DFT results

- SiO$_2$/Al$_{0.25}$Ga$_{0.75}$N (polar faces), interstitial H (charge -1; 4.5 Å into the Al0.25Ga0.75N from the interface at the N face (000-1) of Al0.25Ga0.75N; nearest its centre are H at 0.0 Å, Al at 1.7 Å and Al at 1.8 Å) in a stack: PBEsol on HSE06 geometries (remark: atoms' shifts narrowly missed their lab check; one small model of the interface) defect-induced initial-state N 1s binding-energy shift for one atom 2.3 Å from the defect center (highest value among 4 site types at that distance) -0.46 eV, defect-induced initial-state N 1s CLS of a single atom at 2.4 Å from the centre of the defect -0.70 eV, defect-induced initial-state Ga 2p CLS of a single atom at 2.6 Å from the centre of the defect -0.35 eV, initial-state ΔBE(Ga 2p) due to the defect (avg. of 2 atoms, 2.7 Å from defect center) -0.34 eV, initial-state ΔBE(Al 2p) due to the defect (avg. of 2 atoms, 3.7 Å from defect center) -0.52 eV, defect-induced initial-state N 1s CLS of a single atom at 3.7 Å from the centre of the defect -0.38 eV
- SiO2 on GaN(1-100), N vacancy (charge -1; 0.6 Å into the GaN from the interface; nearest its centre are Ga at 1.8 Å, Ga at 1.8 Å and Ga at 1.9 Å) in a stack: PBEsol on HSE06 geometries (remark: atoms' shifts narrowly missed their lab check; one small model of the interface) initial-state ΔBE(N 1s) due to the defect (single atom, higher ΔBE of 2 site types 3.3 Å from defect center) -0.62 eV, defect-induced initial-state Si 2p CLS of a single atom at 3.3 Å from the centre of the defect -0.45 eV, defect-induced initial-state O 1s CLS of a single atom at 3.4 Å from the centre of the defect -0.58 eV, defect-induced initial-state N 1s CLS of a single atom at 3.4 Å from the centre of the defect -0.71 eV
- amorphous SiO$_2$ sandwiched between TiN(001) electrodes with 1.7 additional O atoms/nm², H on O's site (2.0 Å into the amorphous SiO2 from the electrode's outer plane; nearest its centre are H at 0.0 Å, Si at 1.5 Å and Ti at 2.1 Å) in a stack: PBEsol on r2SCAN geometries (remark: atoms' shifts narrowly missed their lab check; one small model of the interface) defect-induced initial-state N 1s CLS of a single atom at 2.7 Å from the centre of the defect 0.20 eV, defect-induced initial-state N 1s CLS of a single atom at 2.8 Å from the centre of the defect 0.09 eV, defect-induced initial-state O 1s CLS of a single atom at 2.8 Å from the centre of the defect -0.22 eV, defect-induced initial-state Si 2p CLS of a single atom at 2.9 Å from the centre of the defect -0.73 eV, defect-induced initial-state O 1s CLS of a single atom at 2.9 Å from the centre of the defect -0.07 eV, defect-induced initial-state N 1s CLS of a single atom at 2.9 Å from the centre of the defect -0.06 eV
- Si3N4 on the polar faces of Al0.25Ga0.75N, N dangling bond (backed by two Al and one Ga) (charge -1; 0.9 Å into the Al0.25Ga0.75N from the interface at the N face (000-1) of Al0.25Ga0.75N; nearest its centre are N at 0.0 Å, Al at 1.8 Å and Al at 1.8 Å) in a stack: PBEsol on HSE06 geometries (remark: atoms' shifts narrowly missed their lab check; one small model of the interface) defect-induced N 1s XPS binding energy shift in the initial-state approximation for the one atom of the lower-valued of 2 types located 3.1 Å from the center of the defect -0.61 eV, defect-induced initial-state N 1s binding-energy shift averaged over 2 atoms 3.1 Å from the defect center (higher-valued of 2 site types at that distance) -0.43 eV, defect-induced N 1s XPS binding energy shift in the initial-state approximation for the one atom of the lower-valued of 2 types located 3.2 Å from the center of the defect -0.46 eV, initial-state ΔBE(N 1s) due to the defect (single atom, higher ΔBE of 2 site types 3.2 Å from defect center) -0.40 eV, defect-induced initial-state N 1s CLS of a single atom at 3.3 Å from the centre of the defect -0.48 eV
- SiO$_2$/Si$_3$N$_4$ interface, Si dangling bond (backed by three N) with P in place of the Si (charge +1; spin moment 1 μB; 2.0 Å into the amorphous Si3N4 from the interface; nearest its centre are P at 0.0 Å, N at 1.6 Å and N at 1.6 Å) in a stack: PBEsol on HSE06 geometries (remark: atoms' shifts narrowly missed their lab check; one small model of the interface) defect-induced N 1s XPS binding energy shift in the initial-state approximation for the one atom of the lower-valued of 2 types located 1.6 Å from the center of the defect 1.65 eV, initial-state ΔBE(N 1s) due to the defect (single atom, higher ΔBE of 2 site types 1.6 Å from defect center) 1.90 eV, defect-induced initial-state N 1s CLS of a single atom at 1.7 Å from the centre of the defect 1.76 eV, initial-state ΔBE(Si 2p) due to the defect (avg. of 2 atoms, 2.8 Å from defect center) 0.85 eV, defect-induced initial-state Si 2p CLS of a single atom at 3.0 Å from the centre of the defect 0.85 eV, defect-induced initial-state Si 2p CLS of a single atom at 3.1 Å from the centre of the defect 0.84 eV
- Si$_3$N$_4$/GaN (polar faces), N vacancy (charge +3; 5.3 Å into the amorphous Si3N4 from the interface at the N face (000-1) of GaN; nearest its centre are Si at 1.9 Å, N at 2.3 Å and N at 2.3 Å) in a stack: PBEsol on HSE06 geometries (remark: atoms' shifts narrowly missed their lab check; one small model of the interface; includes a wider rearrangement of the stack) defect-induced initial-state N 1s CLS of a single atom at 3.1 Å from the centre of the defect 0.99 eV, defect-induced initial-state Si 2p CLS of a single atom at 3.1 Å from the centre of the defect 0.63 eV, defect-induced initial-state N 1s CLS of a single atom at 3.2 Å from the centre of the defect 0.25 eV, defect-induced initial-state Si 2p CLS of a single atom at 3.4 Å from the centre of the defect 0.51 eV, defect-induced initial-state N 1s CLS of a single atom at 3.4 Å from the centre of the defect 2.34 eV
- nitrided SiO2 on the polar faces of 4H-SiC, interstitial H (charge +1; 0.1 Å into the amorphous SiO2 from the interface at the C face (000-1) of 4H-SiC; nearest its centre are H at 0.0 Å, N at 1.0 Å and O at 2.3 Å) in a stack: PBEsol on HSE06 geometries (remark: atoms' shifts narrowly missed their lab check; one small model of the interface) defect-induced initial-state N 1s CLS of a single atom at 1.0 Å from the centre of the defect 2.29 eV, defect-induced initial-state O 1s CLS of a single atom at 2.3 Å from the centre of the defect 0.73 eV, initial-state ΔBE(Si 2p) due to the defect (avg. of 2 atoms, 2.4 Å from defect center) 0.78 eV, defect-induced initial-state Si 2p CLS of a single atom at 2.5 Å from the centre of the defect 0.82 eV, defect-induced initial-state O 1s CLS of a single atom at 2.6 Å from the centre of the defect 0.62 eV, defect-induced initial-state Si 2p CLS of a single atom at 2.9 Å from the centre of the defect 0.47 eV